DFT results

[HSE06 on r2SCAN geometries] amorphous In-Zn oxide (In:Zn = 1:3), O atom (bonded to 1 In and 3 Zn at 1.98 to 2.13 Å), defect-free, quenched sample 2 (remark: such values missed their lab check; a learned potential made the glass): NQCC C_Q for ¹⁷O = -1.66 MHz
[r2SCAN] a-InGaZnO4 (cooling rate 270 K/ps), O atom (bonded to 1 In, 1 Ga and 1 Zn at 1.81 to 2.12 Å), defect-free, melt-quenched sample 2 (remark: such values missed their lab check; a learned potential made the glass): NQCC C_Q for ¹⁷O = 5.30 MHz, quadrupolar asymmetry = 0.40
[r2SCAN] amorphous In-Ga-Zn-O (In:Ga:Zn = 1:1:4), O atom (bonded to 3 Zn; 2.20 Å from the defect) at an O vacancy holding two H (charge +2; as one H on metal and a hydroxyl; the missing O was bonded to 4 Zn; nearest metals Zn at 2.0 Å, Zn at 2.3 Å, Zn at 2.3 Å, Zn at 2.3 Å and Zn at 3.5 Å) (remark: such values missed their lab check; a learned potential made the glass): NQCC C_Q for ¹⁷O = 3.87 MHz, quadrupolar asymmetry = 0.41
[HSE06 on r2SCAN geometries] amorphous In-Ga-Zn-O (In:Ga:Zn = 1:1:2), O atom (bonded to 1 In, 1 Ga and 1 Zn; 3.65 Å from the defect) at interstitial H (charge -1; as H on metal; nearest metals In at 1.8 Å, In at 2.0 Å, In at 2.9 Å, Zn at 3.0 Å and Zn at 3.0 Å) (remark: such values missed their lab check; a learned potential made the glass; usually not the lowest form at this charge; includes a lasting rearrangement of the glass): NQCC C_Q for ¹⁷O = 4.52 MHz
[r2SCAN] amorphous In-Ga-Zn-O (In:Ga:Zn = 2:2:1), O atom (bonded to 1 In, 1 Ga and 2 Zn at 1.91 to 2.15 Å), defect-free, melt-quenched sample 8 (remark: such values missed their lab check; a learned potential made the glass): NQCC C_Q for ¹⁷O = -3.49 MHz, quadrupolar asymmetry = 0.83
[r2SCAN] In2O3 (amorphous), O atom (bonded to 3 In at 2.04 to 2.14 Å), defect-free, melt-quenched sample 3 (remark: such values missed their lab check; a learned potential made the glass): NQCC C_Q for ¹⁷O = 5.06 MHz, quadrupolar asymmetry = 0.59
[HSE06 on r2SCAN geometries] amorphous Ga-Zn oxide (Ga:Zn = 5:1), O atom (bonded to 3 Ga; 2.78 Å from the defect) (the higher in coupling of 2 such) at an O vacancy holding one H (charge +1; as H on metal; the missing O was bonded to 2 Ga and 1 Zn; nearest metals Ga at 1.9 Å, Ga at 2.0 Å, Ga at 3.2 Å, Ga at 3.3 Å and Zn at 3.5 Å) (remark: such values missed their lab check; a learned potential made the glass; the sign means little, as η is near 1): NQCC C_Q for ¹⁷O = -4.69 MHz
[LAK on r2SCAN geometries] amorphous In-Ga-Zn-O (In:Ga:Zn = 3:1:2), O atom (bonded to 4 In; 2.57 Å from the defect) at an O vacancy holding two H (charge 0; as two H on metals; the missing O was bonded to 4 In; nearest metals In at 1.9 Å, In at 2.2 Å, In at 2.4 Å, In at 2.4 Å and Ga at 3.4 Å) (remark: such values missed their lab check; a learned potential made the glass): NQCC C_Q for ¹⁷O = -1.59 MHz
[HSE06 on r2SCAN geometries] amorphous In-Ga-Zn-O (In:Ga:Zn = 2:1:1), O atom (bonded to 2 In, 1 Ga and 1 Zn; 3.23 Å from the defect) at interstitial H (charge +1; as a hydroxyl; nearest metals Ga at 2.4 Å, In at 2.5 Å, Zn at 2.6 Å, In at 2.6 Å and Zn at 3.0 Å) (remark: such values missed their lab check; a learned potential made the glass): NQCC C_Q for ¹⁷O = -3.32 MHz
[LAK on r2SCAN geometries] amorphous In-Zn mixed oxide with a molar In-to-Zn ratio of 1:5, O atom (bonded to 2 In and 2 Zn; 2.43 Å from the defect) at an O vacancy (charge +2; the missing O was bonded to 3 In; nearest metals In at 2.1 Å, In at 2.3 Å, In at 2.9 Å, Zn at 2.9 Å and Zn at 3.1 Å) (remark: such values missed their lab check; a learned potential made the glass; includes a lasting rearrangement of the glass): NQCC C_Q for ¹⁷O = 3.99 MHz
[LAK on r2SCAN geometries] amorphous In-Ga-Zn-O (In:Ga:Zn = 4:2:3), O atom (bonded to 4 In; 3.07 Å from the defect) at interstitial H (charge -1; as a hydroxyl; nearest metals In at 2.6 Å, In at 2.7 Å, In at 2.8 Å, In at 2.8 Å and Zn at 3.1 Å) (remark: such values missed their lab check; a learned potential made the glass; it may ionize in a larger cell; metals trap two of the electrons, and in HSE06 such forms are almost never as stable as charge +1; includes a lasting rearrangement of the glass): NQCC C_Q for ¹⁷O = 2.03 MHz
[HSE06 on r2SCAN geometries] amorphous In-Ga-Zn-O (In:Ga:Zn = 10:1:1), O atom (bonded to 4 In at 2.11 to 2.26 Å), defect-free, melt-quenched sample 2 (remark: such values missed their lab check; a learned potential made the glass): NQCC C_Q for ¹⁷O = -2.88 MHz
[r2SCAN] amorphous In-Ga-Zn-O (In:Ga:Zn = 4:1:1), O atom (bonded to 2 Ga and 1 Zn; to 1 In, 2 Ga and 1 Zn without the defect; 3.74 Å from the defect) at an O vacancy (charge +2; the missing O was bonded to 2 In and 1 Ga; nearest metals In at 2.1 Å, In at 2.2 Å, Ga at 2.2 Å, In at 3.2 Å and In at 3.9 Å) (remark: such values missed their lab check; a learned potential made the glass): NQCC C_Q for ¹⁷O = 4.66 MHz, quadrupolar asymmetry = 0.16
[LAK on r2SCAN geometries] amorphous In-Ga-Zn-O (In:Ga:Zn = 1:3:2), O atom (bonded to 2 Ga and 2 Zn; 3.79 Å from the defect) at an O vacancy holding one H (charge -1; as H on metal; the missing O was bonded to 2 In, 1 Ga and 1 Zn; nearest metals In at 2.0 Å, In at 2.2 Å, Ga at 2.2 Å, Zn at 2.3 Å and Ga at 3.5 Å) (remark: such values missed their lab check; a learned potential made the glass; metals trap two of the electrons, and in HSE06 such forms are almost never as stable as charge +1; the sign means little, as η is near 1): NQCC C_Q for ¹⁷O = 3.04 MHz
[r2SCAN] amorphous In-Zn mixed oxide with a molar In-to-Zn ratio of 5:1, O atom (bonded to 3 In and 1 Zn; to 2 In and 2 Zn without the defect; 2.75 Å from the defect) at an O vacancy holding two H (charge 0; as two H on metals; the missing O was bonded to 4 In and 1 Zn; nearest metals Zn at 1.7 Å, In at 2.4 Å, In at 2.6 Å, In at 2.7 Å and In at 2.7 Å) (remark: such values missed their lab check; a learned potential made the glass): NQCC C_Q for ¹⁷O = -2.22 MHz, quadrupolar asymmetry = 0.28
[r2SCAN] amorphous In-Ga-Zn-O (In:Ga:Zn = 1:2:1), O atom (bonded to 1 Ga and 2 Zn; 3.72 Å from the defect) at interstitial H (charge +1; as a hydroxyl; nearest metals Zn at 2.5 Å, Zn at 2.5 Å, Zn at 2.5 Å, Ga at 3.2 Å and Ga at 3.2 Å) (remark: such values missed their lab check; a learned potential made the glass): NQCC C_Q for ¹⁷O = 3.11 MHz, quadrupolar asymmetry = 0.43
[LAK on r2SCAN geometries] amorphous Ga-Zn mixed oxide with a molar Ga-to-Zn ratio of 1:5, O atom (bonded to 1 Ga and 2 Zn at 1.80 to 1.91 Å), defect-free, melt-quenched sample 1 (remark: such values missed their lab check; a learned potential made the glass; the sign means little, as η is near 1): NQCC C_Q for ¹⁷O = -2.35 MHz
[LAK on r2SCAN geometries] amorphous In-Ga mixed oxide with a molar In-to-Ga ratio of 1:5, O atom (bonded to 1 In and 2 Ga; 3.48 Å from the defect) at an O vacancy holding two H (charge 0; as two H on metals; the missing O was bonded to 3 Ga; nearest metals Ga at 2.0 Å, Ga at 2.0 Å, Ga at 2.5 Å, Ga at 3.2 Å and Ga at 3.6 Å) (remark: such values missed their lab check; a learned potential made the glass): NQCC C_Q for ¹⁷O = 5.77 MHz
[HSE06 on r2SCAN geometries] amorphous In-Ga-Zn-O (In:Ga:Zn = 1:3:6), O atom (bonded to 2 Ga and 2 Zn; 2.66 Å from the defect) at an O vacancy (charge 0; the missing O was bonded to 2 Ga and 1 Zn; nearest metals Ga at 1.3 Å, Ga at 1.7 Å, Zn at 2.3 Å, Ga at 3.1 Å and Zn at 3.1 Å) (remark: such values missed their lab check; a learned potential made the glass): NQCC C_Q for ¹⁷O = -2.09 MHz
[LAK on r2SCAN geometries] amorphous In-Ga-Zn-O (In:Ga:Zn = 2:1:3), O atom (bonded to 3 In and 1 Zn; 2.67 Å from the defect) at an O vacancy (charge +2; the missing O was bonded to 1 In and 2 Zn; nearest metals Zn at 2.2 Å, Zn at 2.3 Å, In at 2.4 Å, Zn at 3.1 Å and In at 3.1 Å) (remark: such values missed their lab check; a learned potential made the glass): NQCC C_Q for ¹⁷O = 4.39 MHz
[LAK on r2SCAN geometries] Ga2O3 (amorphous), O atom (bonded to 3 Ga; 3.52 Å from the defect) at interstitial H (charge +1; as a hydroxyl; nearest metals Ga at 2.4 Å, Ga at 2.5 Å, Ga at 2.7 Å, Ga at 3.1 Å and Ga at 3.3 Å) (remark: such values missed their lab check; a learned potential made the glass; includes a lasting rearrangement of the glass): NQCC C_Q for ¹⁷O = 4.93 MHz
[LAK on r2SCAN geometries] amorphous In-Ga-Zn-O (In:Ga:Zn = 5:1:6), O atom (bonded to 2 In and 1 Ga; 3.99 Å from the defect) at an O vacancy (charge +2; the missing O was bonded to 4 In; nearest metals In at 1.7 Å, In at 2.1 Å, In at 2.3 Å, In at 2.5 Å and Zn at 3.2 Å) (remark: such values missed their lab check; a learned potential made the glass; includes a lasting rearrangement of the glass): NQCC C_Q for ¹⁷O = 3.42 MHz
[r2SCAN] amorphous In-Ga-Zn-O (In:Ga:Zn = 1:4:1), O atom (bonded to 1 In, 1 Ga and 1 Zn; 3.36 Å from the defect) at an O vacancy (charge 0; the missing O was bonded to 1 In and 2 Ga; nearest metals In at 1.1 Å, Ga at 1.5 Å, Ga at 3.2 Å, Ga at 3.3 Å and Ga at 3.4 Å) (remark: such values missed their lab check; a learned potential made the glass; includes a lasting rearrangement of the glass): NQCC C_Q for ¹⁷O = 3.84 MHz, quadrupolar asymmetry = 0.66